DFT results

r2SCAN gives Ba2Sc2Mg15 (R-3m) a site moments (Sc) of 0.44 μB.

r2SCAN gives PtCa3Ba (Pm-3m) a site moments (Ba) of 0.18 μB and a site moments (Pt) of 0.10 μB.

r2SCAN+U predicts that Nb3WP6O24 (R3) has a site moments (W) of 1.48 μB.

r2SCAN predicts that Tl3Cu2MgF9 (P4/mmm) has a site moments (Cu) of 0.77 μB.